{"formula": "C14H20Br3IN2", "sg": "C2/c, no. 15", "xc": "r²SCAN+rVV10", "average partial charge on carbon by Bader partitioning [e]": 0.13, "average partial charge on hydrogen by Bader partitioning [e]": 0.12, "average partial charge on nitrogen by Bader partitioning [e]": -1.36, "average partial charge on iodine by Bader partitioning [e]": 0.15, "average partial charge on bromine by Bader partitioning [e]": -0.56}
{"formula": "Ir1 Pd2 Sn4", "sg": "R-3m, no. 166", "xc": "DFT (r2SCAN)", "average partial charge on iridium by Bader partitioning [e]": -1.04, "average partial charge on palladium by Bader partitioning [e]": -0.68, "average partial charge on tin by Bader partitioning [e]": 0.60}
{"formula": "Ba4 Ga3 Zn1", "sg": "Pmm2, no. 25", "xc": "DFT (r2SCAN)", "E_f [eV/atom]": -0.4}
{"formula": "Ca2 Ge3 Pt4", "sg": "Cmce, no. 64", "xc": "DFT (r2SCAN)", "Ca 3d PDOS at EF (states/eV/Ca atom)": 0.29, "Pt 5d PDOS at EF (states/eV/Pt atom)": 0.30, "Ge 4s PDOS at EF (states/eV/Ge atom)": 0.083, "Ge 4p PDOS at EF (states/eV/Ge atom)": 0.41}
{"formula": "C24H32N10O10Zn", "sg": "P-1, no. 2", "xc": "r²SCAN+rVV10", "distance to the convex hull [meV per atom]": 154, "cohesion energy [eV/atom]": 4.78, "crystal density [g/cc]": 1.65}
{"formula": "N8 Na4 Np1 U3", "sg": "R-3m, no. 166", "xc": "DFT (r2SCAN)", "absolute local spin moment on Np including SOC [Bohr magnetons]": 2.39, "total spin mag. moment incl. SO coupling [μB per formula unit]": 4.64}
{"formula": "Ga1 Sn2", "sg": "R-3m, no. 166", "xc": "DFT (r2SCAN)", "mean Ga Bader volume [Å3]": 20.5, "mean Sn Bader volume [Å3]": 26.2}
{"formula": "Ge1 Sc1 Ta1", "sg": "I4/mmm, no. 139", "xc": "DFT (r2SCAN)", "E_f [eV/atom]": -0.6}